r2SCAN run on L12-ordered AgCu3 finished: reflectance at 589 nm = 73.08 %, refractive index at 589 nm = 0.899, extinction coefficient at 193 nm = 1.411
PBEsol run on Pd4W (I4/m) finished: reflectance at 589 nm = 66.95 %, extinction coefficient at 589 nm = 4.950, refractive index at 193 nm = 0.922, extinction coefficient at 193 nm = 2.042
G0W0+BSE run on In2O4Sr (P2_1/m) finished: reflectance at 589 nm = 11.08 %, refractive index at 589 nm = 1.998
PBEsol run on Sn4Ge6S2Te5Se3 (Pm) finished: reflectance at 589 nm = 71.03 %, refractive index at 589 nm = 4.200, extinction coefficient at 589 nm = 5.563, refractive index at 193 nm = 1.104, extinction coefficient at 193 nm = 2.103
r2SCAN run on Al8Pt3Ru5 (Pm-3m) (remark: doubtful) finished: reflectance at 589 nm = 47.04 %, refractive index at 589 nm = 2.938, extinction coefficient at 589 nm = 2.585
revTPSS run on Al3PtTaTi (P6_3mc) finished: reflectance at 589 nm = 53.91 %, refractive index at 589 nm = 3.462, extinction coefficient at 589 nm = 3.183, refractive index at 193 nm = 1.698, extinction coefficient at 193 nm = 2.607
r2SCAN run on Y2Cu8AlGa3 (P-4m2) finished: reflectance at 589 nm = 52.04 %, refractive index at 589 nm = 3.312, refractive index at 193 nm = 1.113, extinction coefficient at 193 nm = 2.029
PBEsol run on Al4CuNi7Ti4 (P-43m) finished: reflectance at 589 nm = 48.04 %, refractive index at 589 nm = 3.559, extinction coefficient at 589 nm = 2.571, refractive index at 193 nm = 1.481, extinction coefficient at 193 nm = 2.034
r2SCAN run on PbSeSnTe (I-4m2) finished: reflectance at 589 nm = 62.26 %, refractive index at 589 nm = 5.227, refractive index at 193 nm = 1.210, extinction coefficient at 193 nm = 1.257
TPSS run on AsBiPt (P2_13) (remark: doubtful) finished: reflectance at 589 nm = 59.38 %, refractive index at 589 nm = 4.095, extinction coefficient at 589 nm = 3.790
SCAN+rVV10 run on Ba2Ge2Mg6Si (Amm2) finished: reflectance at 589 nm = 51.80 %, refractive index at 589 nm = 4.130, extinction coefficient at 589 nm = 2.821, refractive index at 193 nm = 0.615, extinction coefficient at 193 nm = 1.678
r2SCAN run on ordered Hf0.25Zr0.75O2 (I-42m), neutral Li interstitial, 24-atom supercell finished: reflectance at 589 nm = 12.76 %, refractive index at 589 nm = 2.098, extinction coefficient at 589 nm = 0.149, refractive index at 193 nm = 2.838, extinction coefficient at 193 nm = 0.787
r2SCAN run on SiO2 (Ibam), Cd substituting for Si (site 2 of 2), 8.33% Cd finished: reflectance at 589 nm = 3.037 %, refractive index at 589 nm = 1.394, extinction coefficient at 589 nm = 0.140, refractive index at 193 nm = 1.674, extinction coefficient at 193 nm = 0.089
PBEsol run on Ag2CdSeSnTe3 (Cm) finished: reflectance at 589 nm = 28.66 %, refractive index at 589 nm = 3.086, extinction coefficient at 589 nm = 0.779, refractive index at 193 nm = 1.377, extinction coefficient at 193 nm = 2.085
r2SCAN run on N2VZr (P4/mmm) (remark: doubtful: two programs disagree under PBEsol) finished: reflectance at 589 nm = 20.54 %, extinction coefficient at 589 nm = 1.024
SCAN run on InLa4MgPt4 (P4/m) finished: reflectance at 589 nm = 47.53 %, refractive index at 589 nm = 2.324, extinction coefficient at 589 nm = 2.582, refractive index at 193 nm = 1.322, extinction coefficient at 193 nm = 2.139
PBEsol run on AgGa2InS4 (I4/m) finished: reflectance at 589 nm = 30.76 %, refractive index at 193 nm = 1.909
r2SCAN run on MgBeZn2O4 (I-42m), Au substituting for Mg, 1 in 4 finished: reflectance at 589 nm = 10.33 %, refractive index at 589 nm = 1.900, extinction coefficient at 589 nm = 0.257, refractive index at 193 nm = 2.000, extinction coefficient at 193 nm = 0.479
r2SCAN run on Cu3In (P6_3/mmc) finished: reflectance at 589 nm = 77.92 %, refractive index at 589 nm = 0.623, extinction coefficient at 589 nm = 2.942, refractive index at 193 nm = 1.119, extinction coefficient at 193 nm = 1.797
r2SCAN run on Zn4Ag3 (I4/mmm) finished: reflectance at 589 nm = 56.77 %, refractive index at 589 nm = 1.837, extinction coefficient at 589 nm = 2.992, refractive index at 193 nm = 0.780, extinction coefficient at 193 nm = 1.387
PBEsol run on Al12CuNi (R-3) finished: reflectance at 589 nm = 79.04 %, refractive index at 589 nm = 2.655, extinction coefficient at 589 nm = 6.108, refractive index at 193 nm = 0.334, extinction coefficient at 193 nm = 2.303
r2SCAN run on TiCoSi (P-62m) finished: reflectance at 589 nm = 56.26 %, refractive index at 589 nm = 3.792, refractive index at 193 nm = 2.127, extinction coefficient at 193 nm = 1.886
PBEsol run on Al3LaPt4 (C2/m) finished: reflectance at 589 nm = 64.95 %, refractive index at 589 nm = 2.011, extinction coefficient at 589 nm = 3.727, extinction coefficient at 193 nm = 1.727
PBEsol run on Au5Ga2PdSr2 (P4mm) finished: reflectance at 589 nm = 69.29 %, refractive index at 589 nm = 1.700, extinction coefficient at 589 nm = 3.853, refractive index at 193 nm = 1.262, extinction coefficient at 193 nm = 1.587